| crystal | symmetry | case | theory | remark | result | expt. |
|---|---|---|---|---|---|---|
| tetragonal Pd-Au compound Pd2Au | I4/mmm | Au_Pd^{0} defect, 27-atom cell, Pd-rich growth conditions | GGA-PBEsol | - | formation enthalpy 0.0 eV | - |
| Co4NiPtAl6 | C2/m | - | vdW-DF2 | - | DOS within ~0.4 eV of EF 0.439 states/eV per atom; DOS spin polarization near EF 21.03 %; highest spin magnetic moment among all atomic sites 0.572 Bohr magnetons | - |
| In8Se7S | P3m1 | neutral Se vacancy (site 7 of 7), 48-atom cell, from the pure elements | HSE06+D3(BJ) | doubtful: it includes the strain energy of another functional's geometry | formation enthalpy 2.9 eV | - |
| orthorhombic lead telluride PbTe2 | Pnnm | (001)-oriented surface, t_film = 9.5 Å | rev-vdW-DF2 | - | ionization energy 4.5 eV | - |
| HgZn2Se2Te | P3m1 | - | MACE-MPA-0 (machine-learned potential) | - | bulk modulus 45 GPa | - |
| monoclinic Ba2CuP2O8 | C2/m | (001)-oriented surface, t_film = 6.6 Å | HISS | not the ground state | highest spin magnetic moment among all atomic sites 0.797 Bohr magnetons | - |
| InTiO2 | C2/m | - | HSE | - | calculated electronic band gap 0.0 eV | - |
| tetragonal cesium silver fluoride Cs2AgF5 | P4/mmm | V_Ag^{0} defect, 32-atom supercell | r2SCAN+D4 | - | highest spin magnetic moment among all atomic sites 0.403 Bohr magnetons | - |
| tetragonal Ca-Mg compound Ca5Mg | P4/mmm | V_Ca^{0} defect (site 3 of 3), 24-atom supercell | DFT-LDA | - | DOS within ~0.4 eV of EF 1.129 states/eV per atom | - |
| tetragonal cadmium oxide CdO | I4/mcm | (101)-oriented surface, t_film = 8.0 Å | DFT-LDA | - | ionization energy 5.6 eV | - |
| corundum-type In2O3 | R-3c | - | HSE | - | calculated electronic band gap 2.7 eV | optical gap 3.7 eV (corundum (α)) |
| triclinic ordered Sc3AsTe1.5Se0.5 | P-1 | - | r2SCAN+SOC | - | DOS within ~0.4 eV of EF 0.509 states/eV per atom | - |
| rhombohedral Y-Pd-Al compound YPd4Al3 | R-3m | Ge_Al defect (7-fold site), 1/12 substitution | r²SCAN | - | substitution energy E_sub 0.6 eV | - |
| tetragonal Mg-Sc-Ni compound MgScNi | P4/mmm | (110)-oriented surface, t_film = 9.0 Å | DFT-LDA | - | DOS within ~0.2 eV of EF 0.759 states/eV per atom | - |
| tetragonal Co-Ni compound Co4Ni5 | I4/mmm | (001)-oriented surface, t_film = 5.2 Å | HSE | doubtful: the run may have ended in a false, metastable or unconverged electronic or spin state | E_vac − EF 4.4 eV | - |
| hexagonal strontium copper silicide SrCu3Si2 | P63/mmc | (10-10)-oriented surface, t_film = 3.5 Å | HSE | - | calculated electronic band gap 0.0 eV | - |
| Hf5Fe4Cu | P4/mmm | - | GGA-PBEsol | - | DOS within ~0.2 eV of EF 0.497 states/eV per atom | - |
| Lu3AlO6 | R-3 | neutral Lu interstitial, 40-atom cell | r2SCAN+D4 | - | total spin moment per cell 1 Bohr magnetons; highest spin magnetic moment among all atomic sites 0.124 Bohr magnetons | - |
| monoclinic Co-Pd compound CoPd2 | C2/m | (100)-oriented surface, t_film = 9.7 Å | HSE | - | net magnetization 0.9 μB per atom | - |
| orthorhombic lanthanum platinum aluminum silicide La2Pt4AlSi3 | C222 | Ge_Si defect (4-fold site), 1/9 substitution | r2SCAN+rVV10 | - | DOS within ~0.4 eV of EF 0.488 states/eV per atom | - |
| monoclinic ytterbium copper silicide Yb3Cu4Si4 | C2/m | Bi_Si defect (6-fold site), 1/12 substitution | N12 | - | substitution energy E_sub 0.3 eV | - |
| monoclinic AlB3N3As | Pm | O_N defect (site 3 of 3), 1/12 substitution | r²SCAN | - | a 4.992 Å; b-axis length 2.707 Å; c-axis lattice parameter 6.103 Å; mean distance between the dopant and its 3 nearest neighbours 1.552 Å; relative change in mean atomic volume 0.125 % | - |
| Ti5VRh6 | Immm | (001) surface, 18.1 Å film | GGA-PBEsol | - | DOS within ~0.2 eV of EF 0.845 states/eV per atom | - |
| tetragonal rubidium potassium manganese fluoride Rb2KMnF6 | I4/m | - | HSE | - | calculated widest band gap in the vicinity of the Fermi level 3.784 eV; calculated HOMO-LUMO energy gap ΔEHL 3.784 eV; highest spin magnetic moment among all atomic sites 3.473 Bohr magnetons | - |